{"formula": "MgCdZn2O4", "sg": "P3m1, no. 156", "case": "P3m1 order with 30% unlike pairs", "xc": "DFT-PBEsol", "remark": "doubtful: the gap is so narrow that the bands may be inverted", "effective mass of electrons [mₑ]": 0.14}
{"formula": "Re3B", "sg": "Cmcm, no. 63", "case": "-1.5% biaxial strain in the (001) plane", "xc": "DFT-PBE", "density of states within about 0.2 eV of the Fermi energy [states/eV per atom]": 0.563}
{"formula": "Ga2AlB3N6", "sg": "R3", "case": "at 1.5 GPa", "xc": "rev-vdW-DF2", "directional harmonic mean hole mass ⟨1/mh*⟩⁻¹ [mₑ]": 1.130}
{"formula": "YMnAl", "sg": "P4/nmm", "case": "on the lattice of YMnSi", "xc": "DFT-PBEsol", "density of states within about 0.2 eV of the Fermi energy [states/eV per atom]": 1.014, "spin polarisation in the vicinity of the Fermi level [%]": -28.30, "largest single-site spin moment (m_max) [μB]": 2.179}
{"formula": "ZrGe", "sg": "Pnma", "xc": "DFT-PBEsol", "unit-cell parameter a [Å]": 7.017, "length of lattice vector b [Å]": 3.893, "lattice constant c [Å]": 5.363, "crystallographic density Dx [g/cm³]": 7.430, "⟨dNN⟩ [Å]": 2.678}
{"formula": "Al5C3N", "sg": "P63/mmc, no. 194", "case": "+2% uniaxial strain along [0001]", "xc": "PBE+D3", "effective mass of electrons [mₑ]": 0.35}
{"formula": "In3GaTe3Se", "sg": "Immm", "case": "+1.6% uniaxial strain along [100]", "xc": "DFT-PBEsol", "density of states within about 0.2 eV of the Fermi energy [states/eV per atom]": 0.404, "uniaxial stress σ (positive in tension) [GPa]": 1.414}
{"formula": "TiAl12", "sg": "Im-3, no. 204", "xc": "DFT-PBEsol", "density of states within about 0.4 eV of the Fermi energy [states/eV per atom]": 0.541}
{"formula": "WSTe", "sg": "P3m1, no. 156", "case": "on the lattice of HfSTe", "xc": "rVV10", "theoretical band gap [eV]": 0.00}
{"formula": "Y3In2GaN6", "sg": "P4mm, no. 99", "xc": "DFT-PBE", "volume [Å³ per atom]": 13.6}
{"formula": "Ca2SnTiO6", "sg": "Pmm2, no. 25", "xc": "DFT-PBE", "theoretical Eg^dir [eV]": 3.290}
{"formula": "GePbCSn", "sg": "P3m1", "xc": "DFT (LDA)", "density of states within about 0.2 eV of the Fermi energy [states/eV per atom]": 0.551, "mean Fermi velocity ⟨vF⟩ [10⁵ m/s]": 6.082}
{"formula": "HfCl4", "sg": "P2/c, no. 13", "xc": "PBE0@PBE", "theoretical Eg^dir [eV]": 6.253}
{"formula": "LaTiAl4", "sg": "P6/mmm", "case": "+4.5% uniaxial strain along [11-20]", "xc": "rev-vdW-DF2", "theoretical band gap [eV]": 0.00}
{"formula": "AgF2", "case": "2D form", "xc": "DFT-r2SCAN", "remark": "doubtful", "unit-cell parameter a [Å]": 3.811}
{"formula": "gamma-TiH", "sg": "P42/mmc, no. 131", "xc": "PET-OMAD-S (machine-learned potential)", "volume [Å³ per atom]": 9.8}